crystal & case & functional & solution energy of Zn on the Nb site [eV] & Nb-site substitutional solution enthalpy of Zn at solute saturation [eV] & ΔV per Zn-for-Nb substitution [Å³] \\
\hline
AlB2-type niobium diboride & isolated Zn impurity & DFT (PBEsol) & 1.38 & 1.38 & -0.8 \\